Computed values

- aluminum solute at the Σ11[1-10](113) symmetrical tilt grain boundary in face-centered cubic rhodium, areal solute density 1/0.84 nm⁻²: PBEsol (remark: the same calculation in r2SCAN missed its lab check) impurity segregation energy from substitutional solution in bulk rhodium, energetically most favourable site (negative if bound) -0.13 eV